reaction Rh(acac)(CO)2* → Rh(CO)2* + acac* on Rh(111) precovered with 3.8 NH per nm², 1.57 nm² cell, acac: acetylacetonate by harmonic transition-state theory on RPBE//rev-vdW-DF2 (remark: may be too fast, as any rise to the separated fragments isn't counted) -> decadic logarithm of the forward rate coefficient in s⁻¹ at 200 °C 4.2, decadic logarithm of the forward rate coefficient in s⁻¹ at 300 °C 6.0, decadic logarithm of the forward rate coefficient in s⁻¹ at 400 °C 7.2, log10 of the reactive sticking coefficient at 300 °C, neglecting site blocking by the layer -11.3
HCO(ads) → CH(ads) + O(ads) on Si-terminated CoSi2(111) by harmonic transition-state theory on rev-vdW-DF2 (remark: this method missed its lab check on barriers) -> decadic logarithm of the forward rate coefficient in s⁻¹ at 200 °C 2.4, decadic logarithm of the forward rate coefficient in s⁻¹ at 300 °C 4.2, decadic logarithm of the forward rate coefficient in s⁻¹ at 400 °C 5.5, log10(k_rev/s⁻¹) at 300 °C, per site at unit coverages 7.2
reaction Mo(CH2CHCH2)Cp(CO)* → Mo(CH2CHCH2)(Cp)* + CO* on Mo(111) by harmonic transition-state theory on r2SCAN+rVV10//rev-vdW-DF2 (remark: the same calculation in rev-vdW-DF2 missed its lab check on barriers) -> decadic logarithm of the forward rate coefficient in s⁻¹ at 200 °C 12.8, decadic logarithm of the forward rate coefficient in s⁻¹ at 300 °C 12.8, decadic logarithm of the forward rate coefficient in s⁻¹ at 400 °C 12.8
the reaction cyclo[C(CH3)N(CH3)SiHN(CH3)]* → SiHN(C(CH3)(NCH3))(CH3)* on Ir(111) by harmonic transition-state theory on optB88-vdW//rev-vdW-DF2 (remark: the same calculation in rev-vdW-DF2 missed its lab check on barriers) -> decadic logarithm of the forward rate coefficient in s⁻¹ at 200 °C 4.3, decadic logarithm of the forward rate coefficient in s⁻¹ at 300 °C 5.9, decadic logarithm of the forward rate coefficient in s⁻¹ at 400 °C 7.0, log10(k_rev/s⁻¹) at 300 °C 5.7
elementary step SiHOC(CH3)(CHC(CH3)(O))* → SiOC(CH3)(CHC(CH3)(O))* + H* over the Ni/Si-terminated NiSi(111) slab by harmonic transition-state theory on optB88-vdW//rev-vdW-DF2 (remark: the same calculation in rev-vdW-DF2 missed its lab check on barriers; the saddle has no imaginary mode on a rigid slab; the saddle is mainly another motion than the bond's breaking) -> decadic logarithm of the forward rate coefficient in s⁻¹ at 200 °C 4.6, decadic logarithm of the forward rate coefficient in s⁻¹ at 300 °C 5.9, decadic logarithm of the forward rate coefficient in s⁻¹ at 400 °C 6.7
adsorbed-state dissociation Al(CH3CH(CH2)CH3)(CH2CHCH2)* → Al(CH2CHCH2)* + CH3CH(CH2)CH3* on IrAl(110) terminated by both Al and Ir by harmonic transition-state theory on r2SCAN+rVV10//rev-vdW-DF2 (remark: the same calculation in rev-vdW-DF2 missed its lab check on barriers) -> decadic logarithm of the forward rate coefficient in s⁻¹ at 200 °C 1.9, decadic logarithm of the forward rate coefficient in s⁻¹ at 300 °C 3.8, decadic logarithm of the forward rate coefficient in s⁻¹ at 400 °C 5.1, log10(k_rev/s⁻¹) at 300 °C, per site at unit coverages 7.2
reaction SiHN(CH3)2* → N(CH3)2* + SiH* on Ni-terminated δ-Ni2Si(100) (axes b < a < c) by harmonic transition-state theory on optB88-vdW//rev-vdW-DF2 (remark: the same calculation in rev-vdW-DF2 missed its lab check on barriers) -> decadic logarithm of the forward rate coefficient in s⁻¹ at 200 °C 1.2, decadic logarithm of the forward rate coefficient in s⁻¹ at 300 °C 3.2, decadic logarithm of the forward rate coefficient in s⁻¹ at 400 °C 4.6, log10(k_rev/s⁻¹) at 300 °C, per site at unit coverages 6.9
the reaction cyclo[CH(SiH)CHCHCHCH]* → cyclo[CH(Si)CHCHCHCH]* + H* on Ru/Si-terminated CsCl-type RuSi(110) by harmonic transition-state theory on r2SCAN+rVV10//rev-vdW-DF2 (remark: the same calculation in rev-vdW-DF2 missed its lab check on barriers) -> decadic logarithm of the forward rate coefficient in s⁻¹ at 200 °C 5.8, decadic logarithm of the forward rate coefficient in s⁻¹ at 300 °C 7.2, decadic logarithm of the forward rate coefficient in s⁻¹ at 400 °C 8.1, log10(k_rev/s⁻¹) at 300 °C, per site at unit coverages 10.1
Ta(NH)Br2(ads) → TaBr2(ads) + NH(ads) on ε-TaN(10-11) (N termination) by harmonic transition-state theory on rev-vdW-DF2 (remark: this method missed its lab check on barriers; the saddle has no imaginary mode on a rigid slab) -> decadic logarithm of the forward rate coefficient in s⁻¹ at 200 °C 1.5, decadic logarithm of the forward rate coefficient in s⁻¹ at 300 °C 3.4, decadic logarithm of the forward rate coefficient in s⁻¹ at 400 °C 4.7, log10(k_rev/s⁻¹) at 300 °C, per site at unit coverages 7.9
dissociation of adsorbed CH3CH(CH3)CH3 into adsorbed CH3C(CH3)CH3 and H on Mo/N-terminated β-Mo2N(001) by harmonic transition-state theory on optB88-vdW//rev-vdW-DF2 (remark: the same calculation in rev-vdW-DF2 missed its lab check on barriers) -> decadic logarithm of the forward rate coefficient in s⁻¹ at 200 °C 3.6, decadic logarithm of the forward rate coefficient in s⁻¹ at 300 °C 5.1, decadic logarithm of the forward rate coefficient in s⁻¹ at 400 °C 6.1, log10(k_rev/s⁻¹) at 300 °C, per site at unit coverages 5.0, common logarithm of the reaction probability per molecule striking the surface from the gas at 300 °C -5.1
surface reaction cyclo[C(C(CH)(CH3))CHCHC(CH3)CHCH](a) → cyclo[C(C(CH)(CH3))CHCHC(CH2)CHCH](a) + H(a) on the Ru(10-11) facet by harmonic transition-state theory on RPBE//rev-vdW-DF2 -> decadic logarithm of the forward rate coefficient in s⁻¹ at 200 °C 10.3, decadic logarithm of the forward rate coefficient in s⁻¹ at 300 °C 10.7, decadic logarithm of the forward rate coefficient in s⁻¹ at 400 °C 11.0, log10(k_rev/s⁻¹) at 300 °C, per site at unit coverages 7.1
Al(CH3CH(CH3)O)Cl* decomposition to Al(CH3CH(CH3)O)* + Cl* on the aluminum-terminated (110) surface of Al3Ti by harmonic transition-state theory on r2SCAN+rVV10//rev-vdW-DF2 (remark: the same calculation in rev-vdW-DF2 missed its lab check on barriers) -> decadic logarithm of the forward rate coefficient in s⁻¹ at 200 °C 2.1, decadic logarithm of the forward rate coefficient in s⁻¹ at 300 °C 3.9, decadic logarithm of the forward rate coefficient in s⁻¹ at 400 °C 5.2, log10(k_rev/s⁻¹) at 300 °C, per site at unit coverages 11.3
Ni(CH3)Cl* dissociation into NiCl* and CH3* on the Al/Ni-terminated NiAl(110) surface by harmonic transition-state theory on RPBE//rev-vdW-DF2 -> decadic logarithm of the forward rate coefficient in s⁻¹ at 200 °C 5.8, decadic logarithm of the forward rate coefficient in s⁻¹ at 300 °C 7.0, decadic logarithm of the forward rate coefficient in s⁻¹ at 400 °C 7.8, log10(k_rev/s⁻¹) at 300 °C, per site at unit coverages 11.4
the reaction cyclo[CH2CHCHCHCHCH]* → CH2CHCHCHCHCH* on Cu(111) by harmonic transition-state theory on RPBE//rev-vdW-DF2 -> decadic logarithm of the forward rate coefficient in s⁻¹ at 200 °C -6.3, decadic logarithm of the forward rate coefficient in s⁻¹ at 300 °C -2.9, decadic logarithm of the forward rate coefficient in s⁻¹ at 400 °C -0.5, log10(k_rev/s⁻¹) at 300 °C 3.5
surface reaction NH2NH_ads → NH2N_ads + H_ads on single-crystal Ni(111) by harmonic transition-state theory on r2SCAN+rVV10//rev-vdW-DF2 (remark: the same calculation in rev-vdW-DF2 missed its lab check on barriers) -> decadic logarithm of the forward rate coefficient in s⁻¹ at 200 °C 1.9, decadic logarithm of the forward rate coefficient in s⁻¹ at 300 °C 4.1, decadic logarithm of the forward rate coefficient in s⁻¹ at 400 °C 5.6, log10(k_rev/s⁻¹) at 300 °C, per site at unit coverages 2.2
splitting of surface-bound SiCl3OC(CH3)(CHC(CH3)(O)) into surface-bound acac and SiCl3 fragments on the RhSi(011) slab terminated by silicon (structure type MnP, cell edges b < a < c), acac: acetylacetonate by harmonic transition-state theory on optB88-vdW//rev-vdW-DF2 (remark: the same calculation in rev-vdW-DF2 missed its lab check on barriers; a lower, chelated state may have been missed) -> decadic logarithm of the forward rate coefficient in s⁻¹ at 200 °C -4.2, decadic logarithm of the forward rate coefficient in s⁻¹ at 300 °C -1.1, decadic logarithm of the forward rate coefficient in s⁻¹ at 400 °C 1.0